Task: estimate the GGA-PBE result for a neutral Mo vacancy in HfMoN2 (space group P-6m2) (36-atom cell).
Answer: mean outward relaxation of the nearest neighbours around the defect 0.126 Å and largest displacement magnitude among host-lattice atoms 0.152 Å